Compound, Symmetry, System, Method, Remark, Volume per atom [Å³ per atom]
LaTiAl2O6, "I-42m, no. 121", at 1.5 GPa, SCAN, -, 10
CoFePt2, P4/mmm, -, DFT (PBEsol), not the ground state, 13
In3NPAs, "P3m1, no. 156", -, PET-OMAD-S (machine-learned potential), -, 23
NaNbN2, "R-3m, no. 166", +2% uniaxial strain along [1-100], r2SCAN meta-GGA, -, 12